{"compound": "Sb6O8S", "space_group": "R-3", "method": "DFT-PBEsol", "hole effective mass (harmonic mean over directions) [m_0]": 1.032, "G_Hill [GPa]": 24.33, "VRH-averaged elastic modulus E [GPa]": 58.49, "stiffness matrix element C11 [GPa]": 89.21, "stiffness matrix element C12 [GPa]": 12.54, "stiffness matrix element C13 [GPa]": 11.52}
{"compound": "monoclinic Tl2Ga3P3S3", "space_group": "Pm", "method": "optB88-vdW", "remark": "doubtful: the gap is so narrow that the bands may be inverted", "hole effective mass (harmonic mean over directions) [m_0]": 0.574}
{"compound": "tetragonal MgBeGe2As4", "space_group": "I-4", "method": "DFT-r2SCAN", "hole effective mass (harmonic mean over directions) [m_0]": 0.212}
{"compound": "CaCdZnS3", "space_group": "Cm", "method": "MS0", "hole effective mass (harmonic mean over directions) [m_0]": 0.704}
{"compound": "CdZn5SSe5", "space_group": "Cm", "method": "TASK", "hole effective mass (harmonic mean over directions) [m_0]": 0.498}
{"compound": "monoclinic calcium zirconium tin nitride (Ca2ZrSnN4)", "space_group": "P2/m", "method": "DFT-r2SCAN", "hole effective mass (harmonic mean over directions) [m_0]": 0.430}
{"compound": "monoclinic cesium lithium platinum oxide (Cs2Li2PtO4)", "space_group": "C2/m", "method": "DFT-PBEsol", "remark": "doubtful", "hole effective mass (harmonic mean over directions) [m_0]": 2.451}
{"compound": "rhombohedral Ir4P4TeS3", "space_group": "R3", "method": "DFT (LDA)", "hole effective mass (harmonic mean over directions) [m_0]": 0.607, "ΔE_mix vs. P213 IrPTe and P213 IrPS [meV/atom]": 74.52}